compound	system	theory	remark	initial-state N 1s binding-energy shift (relative to the mean line inside the Al0.25Ga0.75N) [eV]
Si3N4 on the polar faces of Al0.25Ga0.75N	model's only N atom bonded to three Al and one Ga in the Al0.25Ga0.75N in a stack	PBEsol on HSE06 geometries	atoms' shifts narrowly missed their lab check; one small model of the interface	-0.42